{"formula": "Cl adatom at the Se surface of suspended single-layer Janus 2H-WSSe", "xc": "dielectric-dependent range-separated hybrid r²SCAN", "remark": "a charge is only barely stable", "most stable charge with Fermi level in mid gap [e]": -1, "highest stable charge [e]": 1, "lowest stable charge [e]": -1}
{"formula": "an adatom of Pd on free-standing monolayer 1T-ZrS2", "xc": "rev-vdW-DF2", "most stable charge with Fermi level in mid gap [e]": 0.00}